A sheet of HfTaS2Te2 (+1% biaxial strain in its plane) was studied in GGA-PBEsol, where its density of states within about 0.2 eV of the Fermi level equals 0.514 states/eV per atom, its energy relative to the unstrained cell equals 1.337 meV/atom and its mean in-plane stress, positive in tension equals 0.775 N/m.
RbC8 (space group P6/mmm) (-3% biaxial strain in the (0001) plane) was studied in PBE+D3(BJ) (remark: doubtful), where its density of states within about 0.2 eV of the Fermi level equals 0.195 states/eV per atom.